{"compound": "BiYO2I2", "space_group": "No. 99", "system": "2D sheet, 3-layer", "method": "HSEsol", "remark": "doubtful", "electron affinity (EA) [eV]": 4.99}
{"compound": "NbTa2SiC4 (11-20)", "space_group": "No. 156", "system": "thickness t = 4.9 Å", "method": "HSE", "computed bandgap energy [eV]": 0.00}
{"compound": "V2OH2F2", "space_group": "C2/c", "method": "GGA-PBEsol", "remark": "doubtful: the cell and its end members may not have kept one structure", "alloy formation enthalpy from the C2/c parent compounds V2OF4 and V2OH4 [meV per atom]": 147.6}
{"compound": "Sc6PtP2Se3", "space_group": "P-1", "system": "neutral Se vacancy (site 2 of 2), 36-atom cell, from the pure elements", "method": "GGA-PBEsol", "formation energy E_f [eV]": 4.10}
{"compound": "TeSe", "space_group": "No. 19", "method": "OFR2", "remark": "doubtful", "density of states within about 0.4 eV of the Fermi energy [states/eV per atom]": 0.404}
{"compound": "Ga3SeS2", "space_group": "Cm", "method": "rVV10", "compression modulus [GPa]": 34}
{"compound": "Mo10W3TiTa2", "space_group": "No. 47", "method": "MACE-MPA-0 (machine-learned potential)", "shear sound speed (polycrystalline) [km s⁻¹]": 3.029, "Debye temperature (elastic) [K]": 400.5}
{"compound": "AlCoRh2", "space_group": "No. 156", "method": "r²SCAN", "formation energy from the elements [eV/atom]": -0.21}
{"compound": "chi-Co3W", "method": "PBEsol+DMFT", "largest lasting magnetic moment of any d shell in the paramagnetic regime [μB]": 0.207, "instantaneous d-shell moment (maximum over sites) [μB]": 1.453}
{"compound": "Hf2S3Te", "space_group": "C2/m", "system": "sheet, 2 layers", "method": "HISS+SOC", "remark": "doubtful: this k-mesh is coarse for a metal", "electron affinity (EA) [eV]": 4.82}
{"compound": "ScRbTe2", "space_group": "No. 194", "method": "GAM", "average electronic part of the relative permittivity": 8.164, "static refractive index n(0) averaged over directions": 2.857}
{"compound": "Mo2NbTi", "space_group": "No. 216", "method": "MS-B86bl", "density of states within about 0.4 eV of the Fermi energy [states/eV per atom]": 1.116}
{"compound": "Sc6CN2", "space_group": "C2/m", "system": "(100) surface, 6.9 Å film", "method": "GGA-PBEsol", "density of states within about 0.2 eV of the Fermi energy [states/eV per atom]": 0.884}
{"compound": "Mo3W4 (0 0 1)", "space_group": "No. 12", "system": "thickness t = 10.4 Å", "method": "MACE-MPA-0 (machine-learned potential)", "γ_surf [J/m^2]": 3.79}
{"compound": "K2Li2SnTe4", "space_group": "Fmm2", "system": "(110) surface, 13.0 Å film", "method": "HSE", "computed bandgap energy [eV]": 2.03}
{"compound": "BiLa6Sb3Te2", "space_group": "No. 2", "system": "barium incorporated on the lanthanum sublattice (next to 1 Bi, 3 Sb and 2 Te), 1/18 substitution", "method": "GGA-PBEsol", "ΔE_sub [eV]": 0.34}